Simulation summary

According to HSE06, an added N atom (bonded to 1 H at 1.03 Å and 3 O at 1.34 to 1.39 Å; 0.9 Å into the amorphous In3GaZn2O8 from the interface) at an O vacancy with added NH (charge +6; 0.6 Å into the amorphous In3GaZn2O8 from the interface) in a stack of amorphous Al<sub>2</sub>O<sub>3</sub> on an amorphous In<sub>3</sub>GaZn<sub>2</sub>O<sub>8</sub> substrate (remark: one small model of the interface; includes a wider rearrangement of the stack; an unsure alignment; atoms move off their sites; the passivant doesn't stay bonded at the defect) has an IAO atomic charge of nitrogen in the electronic ground state of 0.52 e.